WO3 (space group P21/c), Ir on W's site
functional: r²SCAN
net atomic charge of Ir from Bader analysis, defect charge state +3: 2.75 e
net atomic charge of Ir from Bader analysis, defect charge state +2: 2.64 e
net atomic charge of Ir from Bader analysis, defect charge state +1: 2.54 e
net atomic charge of Ir from Bader analysis, defect charge state 0: 2.42 e
net atomic charge of Ir from Bader analysis, defect charge state -1: 2.27 e
net atomic charge of Ir from Bader analysis, defect charge state -3: 1.96 e

ordered Ga0.75Al0.25P (space group P-43m, no. 215), iridium replacing aluminum, ordered phase of the alloy
functional: r²SCAN
remark: this charge state isn't settled
net atomic charge of Ir from Bader analysis, defect charge state -1: -0.20 e
net atomic charge of Ir from Bader analysis, defect charge state -2: -0.32 e